First-principles data

Formula, System, Functional, Remark, Result
substitutional S on the Al sublattice at the Σ5 (310)/[001] STGB in θ-CuAl2, "solute swapped for an Al atom 3.2 Å from the plane of the boundary, one per 0.91 nm² of boundary area", r²SCAN, not checked against measurements; the solute relaxes over 1 Å off that site, E_seg relative to a substitutional site in bulk CuAl2 (negative if bound) -0.14 eV
S substituting for Al at the coincidence interface of Al-terminated θ-CuAl2(001) with Ti(0001), "on the Al site 0.6 Å from the interface, 1 solute atom per 1.08 nm², 3:15 surface cell match, 15° rotation, Ti strained by 0.1% and -3.6%", r²SCAN, "not checked against measurements; an idealized interface, with no sites tried inside the Ti; the partner has distorted; a lower, rearranged form isn't counted; the host has moments that may be an artifact; the interface was relaxed in a higher electronic state; the solute relaxes over 1 Å off that site", E_seg relative to a substitutional site in bulk CuAl2 (negative if bound) -1.24 eV
Mn substituting for Cu at the coincidence interface of Al-terminated θ-CuAl2(001) with O-terminated α-quartz SiO2(0001), "one solute atom per 1.08 nm², matched at 3:5 surface cells, rotated by 15°, SiO2 strained by 3.5% and -0.4%", r²SCAN, "not checked against measurements; an idealized interface, with no sites tried inside the SiO2; the partner has distorted", "lowest segregation energy, referenced to a substitutional site in bulk CuAl2 (negative values favour segregation) -0.24 eV"
Cl substituting for Cu at the coincidence interface of Al-terminated θ-CuAl2(001) with TiN(001), "0.72 nm² of interface per solute atom, surface cell ratio 1:4, relative rotation 0°, residual TiN strain 0.3% / 0.3%", r²SCAN, "not checked against measurements; an idealized interface, with no sites tried inside the TiN; the solute relaxes over 1 Å off that site", "lowest segregation energy, referenced to a substitutional site in bulk CuAl2 (negative values favour segregation) -1.04 eV"
Cl substituting for Al at the metastable form of the coincidence interface of Al-terminated θ-CuAl2(001) with Ta-terminated WC-type TaN(0001), "substituting on the most open Al site, one solute atom per 1.08 nm², matched at 3:15 surface cells, rotated by 15°, TaN strained by 0.1% and -3.7%", r²SCAN, "not checked against measurements; an idealized interface, with no sites tried inside the TaN; the clean interface may be only metastable", E_seg relative to a substitutional site in bulk CuAl2 (negative if bound) -0.71 eV
S substituting for Al at the coincidence interface of Al-terminated θ-CuAl2(001) with two sheets of graphene, "a single solute atom per 1.08 nm², 3:20 in-plane cell ratio, misoriented by 15°, graphene strained 3.5%/-0.4%", rev-vdW-DF2, "not checked against measurements; an idealized interface, with no sites tried inside the graphene; the solute relaxes over 1 Å off that site", "lowest segregation energy, referenced to a substitutional site in bulk CuAl2 (negative values favour segregation) -1.10 eV"